First-principles data

Compound	System	Functional	Nearest molecule-to-surface Ru-Ru distance [Å]	Minimum interatomic distance between Ru of the adsorbed molecule and N of the inhibitor layer [Å]	Δz of the precursor's Ru from the undisturbed layer's top heavy atom, positive above it [Å]	net molecular charge in the adsorbed state (Bader partitioning) [e]
pristine Ru(0001)	bis(ethylcyclopentadienyl)ruthenium adsorbed on a full inhibitor layer of pentanenitrile (bound by BuCN → C5H8N* + ½ H2; 2.5 per nm²), less one molecule per cell,, 1.57 nm² of surface per supercell	r2SCAN+rVV10	2.56	2.02	-0.7	0.16